We ran r2SCAN on HSE06 geometries on the V_C–As_Si pair in 4H-SiC (4H polytype, charge 0, spin 1/2, on the hexagonal site of Si and the quasi-cubic site of C, about Cs symmetry, nucleus: C with 4 Si at 1.88 to 1.89 Å, 1.88 Å from the atom with the most spin) and found that its Voronoi atomic spin population ρ is 0.044 electrons.